We ran HSEsol on Ge5Si7 (P3m1) and found that its computed band gap is 0.73 eV.
We ran r2SCAN on ZrGa3 (Pm-3m) and found that its computed band gap is 0.00 eV. Experiment gives ZrGa3 (I4/mmm) a band gap of 0 eV (a metal, no gap).
We ran r2SCANh on ZnSO4 (F-43m) and found that its computed band gap is 5.92 eV.
We ran PBE on cubic perovskite SrTiO3 (+2.4% biaxial strain in the (110) plane) and found that its computed band gap is 1.66 eV. As measured, unstrained SrTiO3 (cubic perovskite, Pm-3m) has a band gap of 3.2 eV.
When ordered Ta0.5Nb1.5AsBi (Pmm2) (+4.5% uniaxial strain along [001]) is calculated with r2SCAN0, the computed band gap is 0.00 eV.
We ran PBE0@PBE on AgAuF4 (I4/mcm) (+2% biaxial strain in the (001) plane, other dimensions held) and found that its computed band gap is 3.97 eV.
When Cu2GaScO4 (P-3m1) (on the lattice of Cu2GaAlO4) is calculated with vdW-DF-cx, the computed band gap is 1.41 eV.
When ScAlP2 (R3m) is calculated with PBE, the computed band gap is 1.55 eV.